Compound  Symmetry  System  Functional  Remark  Result
tetragonal FeTi4  No. 87  -  EAM (force field)  without LO-TO splitting  ω_max(Γ) 301 1/cm
rhombohedral Al3NiTa2  No. 166  -  rVV10  -  atomic volume 15.0 A^3/atom
ScI3  R-3  -1.5% biaxial strain in the (0001) plane  rVV10  without LO-TO splitting  ω_max(Γ) 248 1/cm
rhombohedral Co2LiIO6  No. 146  -  HSE06  without LO-TO splitting  ω_max(Γ) 714 1/cm
monoclinic Nb3Ta3As3Sb2P  No. 5  -1.5% biaxial strain in the (001) plane  HSE06  -  calculated electronic band gap 0.00 eV
Sn2S2SeTe  P3m1  -  rVV10  -  atomic volume 26.7 A^3/atom
monoclinic WNb3Ta2  No. 8  -  optB88-vdW  -  electronic DOS in a window of about ±0.4 eV centered on the Fermi energy 1.196 states/eV per atom
orthorhombic Ca3SSe2  No. 71  -  SCAN  -  calculated electronic band gap 2.58 eV
SrPb2Bi  P4/mmm  -0.8% biaxial strain in the (110) plane  LDA  -  atomic volume 29.2 A^3/atom
BaZnO2  Cmcm  -  r2SCAN  -  lattice parameter a 3.478 Å; unit cell dimension b 11.99 Å; cell length c 5.945 Å; ρ 6.291 g/cc; avg. NN distance r_NN 2.172 Å; shortest center-to-vertex distance in the Zn coordination polyhedron 1.966 Å
hexagonal Co3ScB2  No. 191  +1% uniaxial strain along [11-20]  PBEsol+DMFT  -  largest long-lived d-shell local moment in the paramagnetic state 0.133 μ_B; largest instantaneous d-electron local moment 1.410 μ_B; quasiparticle mass enhancement 1.299
orthorhombic NaNCO  No. 63  -  r2SCAN  without LO-TO splitting  ω_max(Γ) 2200 1/cm
RuRh4Al5  P4/m  -  MACE-MPA-0 (machine-learned potential)  -  bulk elastic modulus 206 GPa
trigonal Al2GaAs3  No. 156  +1% biaxial strain in the (10-10) plane  TASK  -  calculated smallest valence-to-conduction band gap at the same k-point 2.100 eV
Cu4Pt  C2/m  -  SevenNet-l3i5 (machine-learned potential)  -  G_VRH 41.53 GPa; Hill Young's modulus E_H 115.1 GPa; elastic constant C11 215.1 GPa; elastic constant C12 139.2 GPa; elastic constant C13 151.8 GPa; elastic constant C33 191.5 GPa
NaGaSe2  I-42d  -  r²SCAN+D3(BJ)-ATM  -  mean high-frequency relative permittivity 5.016; isotropically averaged refractive index n(λ → ∞) 2.240; n_e − n_o -0.002
tetragonal RbKCs2Te2  No. 115  -  PBEsol+D3(BJ)  -  atomic volume 49.2 A^3/atom
zinc-blende MgSe  No. 216  -  LDA  -  atomic volume 25.4 A^3/atom
orthorhombic OsOI2  No. 71  -  optB88-vdW  -  atomic volume 25.6 A^3/atom
tetragonal ZnAu2Ni  No. 99  -  r²SCAN-L  -  electronic DOS in a window of about ±0.2 eV centered on the Fermi energy 0.421 states/eV per atom; mean carrier speed at the Fermi energy 6.966 10⁵ m/s
monoclinic Sc3Ga2N5  No. 12  -  PBEsol  -  bulk elastic modulus 212 GPa
monoclinic WLuMgCaO6  No. 8  -  SevenNet-0 (machine-learned potential)  -  G_VRH 58.72 GPa; Hill Young's modulus E_H 155.6 GPa; Poisson's ratio (Hill) 0.325; aggregate compressional wave velocity V_P 5.745 km s⁻¹; transverse acoustic velocity v_T in polycrystalline form 2.927 km s⁻¹; Θ_D (elastic) 419.9 K
orthorhombic Sr3BaSiGe3  No. 25  -  HSE06  -  calculated electronic band gap 0.00 eV
chalcopyrite SnZnSb2  -  -3% uniaxial strain along [110], other dimensions held  PET-MAD-S 1.6+D3(BJ) (machine-learned potential)  without LO-TO splitting  ω_max(Γ) 224 1/cm